r2SCAN meta-GGA run on SrZn2Sn2 in P4/nmm finished: σ_abs/V for a small spherical nanoparticle in water at λ = 400–700 nm = 10 μm²/μm³, σ_abs/V for a small spherical nanoparticle in water at λ = 700–1350 nm = 6.0 μm²/μm³
r2SCAN meta-GGA run on Ta3Ru5 in Pbam finished: σ_abs/V for a small spherical nanoparticle in water at λ = 400–700 nm = 6.3 μm²/μm³, σ_abs/V for a small spherical nanoparticle in water at λ = 700–1350 nm = 3.8 μm²/μm³
r2SCAN meta-GGA run on MnCoGe in P-62m finished: σ_abs/V for a small spherical nanoparticle in water at λ = 400–700 nm = 12 μm²/μm³, σ_abs/V for a small spherical nanoparticle in water at λ = 700–1350 nm = 4.1 μm²/μm³
r2SCAN meta-GGA run on La2RhAgZn in P21/m finished: σ_abs/V for a small spherical nanoparticle in water at λ = 400–700 nm = 18 μm²/μm³, σ_abs/V for a small spherical nanoparticle in water at λ = 700–1350 nm = 5.9 μm²/μm³
r2SCAN meta-GGA run on Ba3Ga3Ge2 in Cmcm finished: σ_abs/V for a small spherical nanoparticle in water at λ = 400–700 nm = 15 μm²/μm³, σ_abs/V for a small spherical nanoparticle in water at λ = 700–1350 nm = 5.5 μm²/μm³
r2SCAN meta-GGA run on Y3Pt2Ag in Cmmm finished: σ_abs/V for a small spherical nanoparticle in water at λ = 400–700 nm = 30 μm²/μm³, σ_abs/V for a small spherical nanoparticle in water at λ = 700–1350 nm = 7.7 μm²/μm³
r²SCAN+rVV10 run on PtAsS4 in C2/m finished: σ_abs/V for a small spherical nanoparticle in water at λ = 400–700 nm = 5.2 μm²/μm³, σ_abs/V for a small spherical nanoparticle in water at λ = 700–1350 nm = 2.6 μm²/μm³
r2SCAN meta-GGA run on LiSrPdAs2 in I-4m2 finished: σ_abs/V for a small spherical nanoparticle in water at λ = 400–700 nm = 16 μm²/μm³, σ_abs/V for a small spherical nanoparticle in water at λ = 700–1350 nm = 12 μm²/μm³
r²SCAN+rVV10 run on 1T-MnSe2 in P-3m1 finished: σ_abs/V for a small spherical nanoparticle in water at λ = 400–700 nm = 16 μm²/μm³, σ_abs/V for a small spherical nanoparticle in water at λ = 700–1350 nm = 6.4 μm²/μm³
r²SCAN+rVV10 run on CaLaAu2Sb2 in P63/mmc finished: σ_abs/V for a small spherical nanoparticle in water at λ = 400–700 nm = 12 μm²/μm³, σ_abs/V for a small spherical nanoparticle in water at λ = 700–1350 nm = 4.1 μm²/μm³
r2SCAN meta-GGA run on dicopper tin trisulfide in Cc finished: σ_abs/V for a small spherical nanoparticle in water at λ = 400–700 nm = 9.6 μm²/μm³, σ_abs/V for a small spherical nanoparticle in water at λ = 700–1350 nm = 5.1 μm²/μm³
r2SCAN meta-GGA run on Ti2IrPt in P4/mmm finished: σ_abs/V for a small spherical nanoparticle in water at λ = 400–700 nm = 11 μm²/μm³, σ_abs/V for a small spherical nanoparticle in water at λ = 700–1350 nm = 4.5 μm²/μm³
r2SCAN meta-GGA run on Sr3Ni2Ir7 in R-3m finished: σ_abs/V for a small spherical nanoparticle in water at λ = 400–700 nm = 12 μm²/μm³, σ_abs/V for a small spherical nanoparticle in water at λ = 700–1350 nm = 3.2 μm²/μm³
r2SCAN meta-GGA run on Y8AuSe4S3 in R-3m finished: σ_abs/V for a small spherical nanoparticle in water at λ = 400–700 nm = 36 μm²/μm³, σ_abs/V for a small spherical nanoparticle in water at λ = 700–1350 nm = 9.6 μm²/μm³
r2SCAN meta-GGA run on La2Pd3InSi4 in P-4m2 finished: σ_abs/V for a small spherical nanoparticle in water at λ = 400–700 nm = 15 μm²/μm³, σ_abs/V for a small spherical nanoparticle in water at λ = 700–1350 nm = 7.2 μm²/μm³
r2SCAN meta-GGA run on La2Ir2Zn in C2/c finished: σ_abs/V for a small spherical nanoparticle in water at λ = 400–700 nm = 13 μm²/μm³, σ_abs/V for a small spherical nanoparticle in water at λ = 700–1350 nm = 4.9 μm²/μm³
r2SCAN meta-GGA run on Sr2IrPtIn4 in Amm2 finished: σ_abs/V for a small spherical nanoparticle in water at λ = 400–700 nm = 19 μm²/μm³, σ_abs/V for a small spherical nanoparticle in water at λ = 700–1350 nm = 6.3 μm²/μm³
r²SCAN+rVV10 run on Sr4As2N in I4/mmm finished: σ_abs/V for a small spherical nanoparticle in water at λ = 400–700 nm = 3.1 μm²/μm³, σ_abs/V for a small spherical nanoparticle in water at λ = 700–1350 nm = 14 μm²/μm³
r2SCAN meta-GGA run on La2Rh5Ga2Sn in P4/mbm finished: σ_abs/V for a small spherical nanoparticle in water at λ = 400–700 nm = 15 μm²/μm³, σ_abs/V for a small spherical nanoparticle in water at λ = 700–1350 nm = 5.5 μm²/μm³
r2SCAN meta-GGA run on Mg6Rh5 in Immm finished: σ_abs/V for a small spherical nanoparticle in water at λ = 400–700 nm = 24 μm²/μm³, σ_abs/V for a small spherical nanoparticle in water at λ = 700–1350 nm = 6.1 μm²/μm³
r2SCAN meta-GGA run on Sc2Rh2Au in P4/mbm finished: σ_abs/V for a small spherical nanoparticle in water at λ = 400–700 nm = 15 μm²/μm³, σ_abs/V for a small spherical nanoparticle in water at λ = 700–1350 nm = 4.5 μm²/μm³
r2SCAN meta-GGA run on CuZnAl2 in R-3m finished: σ_abs/V for a small spherical nanoparticle in water at λ = 400–700 nm = 8.1 μm²/μm³, σ_abs/V for a small spherical nanoparticle in water at λ = 700–1350 nm = 1.9 μm²/μm³
r2SCAN meta-GGA run on Sc3ZrZn4 in P4/mmm finished: σ_abs/V for a small spherical nanoparticle in water at λ = 400–700 nm = 16 μm²/μm³, σ_abs/V for a small spherical nanoparticle in water at λ = 700–1350 nm = 5.5 μm²/μm³
r2SCAN meta-GGA run on Ca2AgIn8 in P4/mmm finished: σ_abs/V for a small spherical nanoparticle in water at λ = 400–700 nm = 11 μm²/μm³, σ_abs/V for a small spherical nanoparticle in water at λ = 700–1350 nm = 2.2 μm²/μm³